First-principles data

* Ag segregated to the Σ7 (21-30)[0001] symmetric tilt GB in hexagonal close-packed Ru, 1.64 solutes per nm² of boundary: RPBE (remark: the same calculation in r2SCAN missed its lab check) solute segregation energy from its most stable site in bulk Ru to the most favourable segregation site (negative for exothermic segregation) -1.47 eV